DFT results

PBEsol ΔSCF on HSE06 geometries predicts that an Al atom (bonded to 5 O at 1.79 to 2.15 Å; 2.0 Å into the amorphous Al2O3 from the interface at the Si face (0001) of 4H-SiC) in a stack of Al2O3 layer on the 4H-SiC(0001) surface (remark: atoms' shifts narrowly missed their lab check; one small model of the interface; the frozen core made Al's shifts 12% off in test molecules) has an Al 2p chemical shift from the average binding energy in the bulk-like region of the amorphous Al2O3 of -0.61 eV, an initial-state Al 2p CLS (vs. a-Al2O3 interior average) of -0.53 eV and a final-state contribution to the Al 2p core-level shift relative to the mean line inside the amorphous Al2O3 of -0.08 eV.
r2SCAN predicts that an O atom (bonded to 3 In and 1 Ga; 2.61 Å from the defect) at interstitial H (charge -1; as H on metal; nearest metals Ga at 1.7 Å, In at 2.0 Å, In at 2.4 Å, In at 3.2 Å and Ga at 3.4 Å) in a-InGaZnO4 at a low density of 4.75 g/cm³ (remark: not checked against measurements; a learned potential made the glass; usually not the lowest form at this charge; without the cell's charged background, about 0.2 eV higher per unit of positive charge; with the core hole its sign may differ) has an initial-state O 1s core-level shift (CLS) from the mean O binding energy in the defect-free film of 0.29 eV and a defect-induced initial-state shift in the O 1s binding energy of the same atom of -0.62 eV.
HISS predicts that a vacant carbon site in 4H-carborundum (at the k site of the C sublattice, magnetization 1 μB (charge state +1) and 0 μB (charge state 0), metastable geometry in charge state 0) (remark: a lower electronic state was found; such values missed their lab check) has an emission FWHM at 0 K for electron capture in charge state +1 of 0.42 eV and an emission linewidth at 0 K for hole capture by the 0 charge state of 0.47 eV.
rev-vdW-DF2 predicts that Ru(CH2C(CH)CH2)(CO)3 adsorbed on Ru/Si-terminated CsCl-type RuSi(110) has a minimum adsorbate–surface Ru–Si distance of 2.41 angstrom, a shortest ruthenium-ruthenium bond from adsorbate to surface of 2.85 angstrom, a minimum adsorbate–surface C–Si distance of 1.88 angstrom, a minimum adsorbate–surface C–Ru distance of 2.12 angstrom, a longest intra-adsorbate C-C bond length of 1.48 angstrom and a longest Ru–C bond in the adsorbed species of 2.34 angstrom.
HSE06 on r2SCAN geometries gives an O atom (neighbours Zn at 1.95 Å (which has 4 O), Zn at 1.98 Å (4 O), Zn at 2.02 Å (4 O), In at 2.27 Å (4 O); 2.96 Å from the defect) at an O vacancy (charge +1; the missing O was bonded to 2 In and 1 Zn; nearest metals Zn at 1.8 Å, In at 2.2 Å, In at 2.3 Å, Zn at 3.2 Å and Zn at 3.3 Å) in amorphous In-Zn-O with In:Zn = 1:3 (remark: not checked against measurements; a learned potential made the glass; it may ionize in a larger cell; this form is never the stable one in HSE06) a one-third of the trace of the ¹⁷O hyperfine tensor of -67.2 MHz, an oxygen-17 principal hyperfine parameter A of smallest magnitude of -55.1 MHz, a ¹⁷O hyperfine tensor eigenvalue of second-largest magnitude of -55.2 MHz and a principal value of A(¹⁷O) with the largest magnitude of -91.5 MHz.
transition-state theory on rev-vdW-DF2//r2SCAN+rVV10 gives MoF6 adsorbed on bare W(110) slab (lateral cell area: 1.13 nm²) (remark: this method missed its lab check on desorption) an Arrhenius activation energy for molecular desorption (250 °C) of 2.51 eV, a log10 of the molecular desorption rate constant in s⁻¹ at 150 °C of -13.5, a log10 of the molecular desorption rate constant in s⁻¹ at 250 °C of -7.8, a log10 of the molecular desorption rate constant in s⁻¹ at 350 °C of -3.9 and a log10 of the molecular desorption rate constant in s⁻¹ at 450 °C of -1.2.
r2SCAN+rVV10 gives TiCp(NMe2)3 adsorbed on bare Cu(111) (coverage 0.67 × 10¹⁴ cm⁻², molecular state) a shortest H-Cu bond length between adsorbate and surface of 2.18 angstrom, a largest Δr(Ti–C) upon adsorption of -0.052 angstrom, a largest Δr(Ti–N) upon adsorption of 0.041 angstrom and a largest Δr(C–H) upon adsorption of 0.015 angstrom.
LAK on r2SCAN geometries gives an In atom (neighbours O at 2.07, 2.08 and 2.10 Å; H at 1.71 Å; nearest metal In at 3.15 Å; 1.71 Å from the defect) at an O vacancy holding one H (charge +1; as H on metal; the missing O was bonded to 4 In; nearest metals In at 1.9 Å, In at 2.3 Å, In at 2.3 Å, In at 2.4 Å and In at 3.8 Å) in amorphous In-Ga-Zn oxide (In:Ga:Zn = 5:1:6) (remark: such values missed their lab check, which had only other elements; a learned potential made the glass) a ¹¹⁵In quadrupolar coupling constant C_Q of -361 MHz and an asymmetry parameter of the nuclear quadrupole interaction of 0.81.
PBEsol predicts that perovskite SrTiO3 with 1 Al substituting for Ti and 1 H interstitial per 8 formula units (lowest-energy config. found, stress = 0, SG P1, pseudocubic a ≤ b ≤ c) (remark: not checked against measurements; omits the quantum motion that keeps real SrTiO3 non-polar; includes local shifts around the defects) has a mean polar off-centring of titanium along the a axis of 0.010 angstrom, a mean polar displacement Δ_Ti along b of 0.085 angstrom and an average Ti polar off-centering along c of 0.008 angstrom.
optB88-vdW//rev-vdW-DF2 predicts that BH2* dissociation to BH* + H* at the (10-15) surface of ruthenium (remark: not checked against measurements) has a Δ_rE for separately adsorbed species of -0.17 eV.
rev-vdW-DF2 gives PtBr3 (space group R-3) a top of the phonon spectrum, neglecting LO/TO splitting of 230 cm⁻¹, a phonon zero-point energy of 0.024 eV atom⁻¹ and a vibrational contribution to the molar entropy at 298 K, per mole of formula units of 168.9 J/(mol K).
LAK on r2SCAN geometries gives an O atom (of a hydroxyl; neighbours Ga at 2.01 Å (which has 5 O), Zn at 2.05 Å (5 O), Ga at 2.14 Å (5 O); H at 1.000 Å; 1.0 Å from the defect) at interstitial H (charge -1; as a hydroxyl; nearest metals Zn at 2.5 Å, Ga at 2.5 Å, Ga at 2.6 Å, Ga at 2.8 Å and Ga at 3.2 Å) in amorphous In-Ga-Zn oxide (In:Ga:Zn = 2:3:1) (remark: such values missed their lab check; a learned potential made the glass; metals trap two of the electrons, and in HSE06 such forms are almost never as stable as charge +1) a C_Q(¹⁷O) of -5.05 MHz and an asymmetry parameter of the nuclear quadrupole interaction of 0.58.
harmonic transition-state theory on r2SCAN+rVV10//rev-vdW-DF2 predicts that the reaction SiCH3* + H* → CH4* + Si* on Si-terminated tetragonal MoSi2(112) precovered with 14.5 O per nm² (simulation cell of 1.24 nm² in the surface plane) (remark: the same calculation in rev-vdW-DF2 missed its lab check on clean surfaces' barriers; the surface itself rearranges; the layer rearranges into a higher form than its reference, and a lower one may exist; the layer has a lower arrangement that the search missed; may include a further rebuilding of the surface; a lower minimum lies just before the saddle) has a log10(k_f/s⁻¹) at 200 °C, per site at unit coverages of -4.2, a log10(k_f/s⁻¹) at 300 °C, per site at unit coverages of -1.1 and a log10(k_f/s⁻¹) at 400 °C, per site at unit coverages of 1.1.
G0W0 from r2SCAN + r2SCAN relaxation energies predicts that a carbon interstitial defect in rhombohedral aluminium trifluoride (remark: a lower state may be missing; an unsure finite-size correction; the host's gap may be too narrow; not converged with the cell's size; not checked against measurements) has a (2+/+) level relative to the valence band maximum of 6.29 eV.
HSE06 predicts that O-vacancy defect near the interface of an amorphous SiO2 film on amorphous InGaZnO4 (model #2) (at a depth of 3.2 Å in amorphous InGaZnO4 from interface 1, with 2 Ga and 1 Zn nearest neighbors) (remark: one site in one model) has a net magnetic moment (spin only) in charge state +1 of 1 μ_B, a min. Ga-Zn distance across vacancy (charge state +1) of 2.99 angstrom and a largest atomic Hirshfeld spin population, on Ga, charge state +1 of 0.41 μ_B.
transition-state theory with Eckart tunneling on ωB97M-V//ωB97X-D3(BJ) gives the abstraction reaction MoO2F2 + H → MoO2F + HF in the gas phase (remark: not checked against measurements) a decadic logarithm of the fraction of reactive collisions in the infinite-pressure limit at 100 °C of -10.2, a decadic logarithm of the fraction of reactive collisions in the infinite-pressure limit at 200 °C of -8.5, a decadic logarithm of the fraction of reactive collisions in the infinite-pressure limit at 300 °C of -7.4 and a decadic logarithm of the fraction of reactive collisions in the infinite-pressure limit at 400 °C of -6.6.
RPBE//rev-vdW-DF2 predicts that the elementary step *Co(tmeda)Cl2 + *AlH2 → *Co(tmeda)Cl + *AlH2Cl on CoAl(110) (Al/Co-terminated) (tmeda: tetramethylethylenediamine) (remark: may include the slab's own magnetism; only an estimate, as no saddle converged; further bonds break past the saddle) has a reaction barrier referenced to the separately adsorbed reactants of 0.74 eV.
r2SCAN-D4//ωB97X-D3(BJ) gives IrOBr2 → IrOBr + Br (gas phase) (remark: not checked against measurements; includes a large, rough spin-orbit shift) a ΔE_diss(0 K) of 2.90 eV.
HSE06 (partly with r2SCAN force constants) + T-matrix predicts that tungsten replacing germanium in zinc-blende GeSi (ordered supercell, q = 0, 2 unpaired spins) (remark: not checked against measurements; leaves out scattering by the defect's spin or reorientation; from a small supercell, whose images affect the defect strongly; the real, disordered material conducts heat much less well) has a phonon-scattering resonance frequency f_res of 2.1 THz.
r2SCAN predicts that O-deficient, Mg-doped monoclinic HfO2 (P21/c), 6.25% of cation sites holding Mg and 3.12% of O sites empty for charge neutrality (film constrained in plane to the (001) net of the polar phase, biaxially strained by +2%, own lowest-energy orientation, alloy modeled by one Hf30Mg2O62 SQS) (remark: not checked against measurements) has a pseudocubic lattice parameter, shortest axis of 5.119 angstrom, an intermediate-length cell edge in the pseudocubic setting of 5.135 angstrom and a longest pseudocubic lattice constant of 5.324 angstrom.
r2SCAN+rVV10 with HSE06 band edges gives a phosphorus interstitial defect in 2H-tungsten(IV) selenide (space group P6_3/mmc) (remark: a lower state may be missing; a charge may not be stable) a (+/0) level relative to the valence band maximum of 0.07 eV, a (+/0) level's depth below the conduction band minimum of 1.43 eV, a (0/-) level relative to the valence band maximum of 0.22 eV and a (0/-) level's depth below the conduction band minimum of 1.28 eV.
r2SCAN predicts that a suspended (0001)-oriented film, 0.44 nm in thickness, of NbSi2 (niobium disilicide) (space group P6_222) (d = 2 ML, current parallel to [11-20], T = 300 K) (remark: not checked against measurements) has a ballistic conductance divided by width (G_b/W) of 3.66 G₀/nm, a ballistic conductance per unit area of 0.646 ×10¹⁵ S/m², a conductance per unit cross section relative to bulk in the ballistic limit of 1.81 and a conductivity relative to bulk at the same constant relaxation time of 2.28.
HSE06 on r2SCAN geometries predicts that an O atom (bonded to 2 Ga and 1 Zn; 2.96 Å from the defect) at an O vacancy holding two H (charge +2; as one H on metal and a hydroxyl; the missing O was bonded to 2 Ga and 1 Zn; nearest metals Ga at 1.8 Å, Ga at 1.9 Å, Zn at 2.1 Å, Ga at 2.5 Å and Ga at 3.7 Å) in amorphous In-Ga-Zn-O (In:Ga:Zn = 2:1:1) (remark: such values missed their lab check; a learned potential made the glass) has a C_Q(¹⁷O) of 5.00 MHz.
LC-ωPBE-D3(BJ)/SMD//B3LYP-D4 predicts that NH2O⁻ attack on a Si(OH)F2-OSiH3 cluster representing SiO2 with Si–O bond rupture in aqueous medium (explicit solvation by 3 further H2O, 1 mol dm⁻³ etchant, by an associative mechanism) (remark: this method missed its lab check) has a G(product complex) − G(separated reactants) at 25 °C of -36.5 kJ mol⁻¹.